Compound & Space group & System & Theory & Remark & Result \\
\hline
AgRu$_{2}$Y$_{4}$ & - & (0001) thin film, roughly 8 angstroms thick, using the ordered phase's crystallographic axes & PBEsol+DMFT & - & highest long-lived on-site d-electron moment in the paramagnetic (PM) phase 0.056 μ_B; max. instantaneous d moment 1.454 μ_B; quasiparticle mass renormalization 1.038 \\
Sr2Zr3O8 & C2/m & - & HSE06 & - & lattice constant a 11.85 Å; lattice parameter b 6.561 Å; length of lattice vector c 5.481 Å; ρ$_{calc}$ 4.808 g/cc; average nearest-neighbor distance 2.133 Å; β angle of the conventional unit cell 110.8 deg \\
Y2IrPd3Ga4 & P-4m2 & neutral Ga vacancy (site 3 of 3), 30-atom cell, from the pure elements & r2SCAN & - & defect formation enthalpy ΔH$_{f}$ 1.98 eV \\
VWZr$_{2}$C$_{4}$ & R3m & (11-20) slab, 6.3 Å thin film & HSE06 & - & calculated energy band gap 0.00 eV \\
1T-VS$_{2}$ & - & Al replacing vanadium, 11.1% Al substitution & r2SCAN+D3(BJ) & - & density of states within about 0.4 eV of the Fermi energy 0.444 states/eV per atom; near-E$_{F}$ spin polarization 68.35 %; net spin magnetic moment per cell 7.154 μ_B; largest local spin magnetic moment μ$_{spin}$ 1.181 μ_B \\
Co$_{2}$Fe$_{2}$Mn$_{3}$ & R-3m & (11-20) slab, 6.1 Å thin film & PBEsol & doubtful & magnetic moment 0.38 μB per atom \\
Ag$_{3}$PtMg$_{2}$O$_{6}$ & - & (010) thin film, film thickness ca. 14 Å, Miller–Bravais indices {11-20} in the hexagonal parent, Ba substitution at the outermost Mg positions & HSE06 & - & calculated energy band gap 0.00 eV \\
Au5Cu7 & C2/m & neutral Au vacancy (next to 5 Au and 7 Cu), 36-atom cell & MS1 & - & density of states within about 0.4 eV of the Fermi energy 0.307 states/eV per atom \\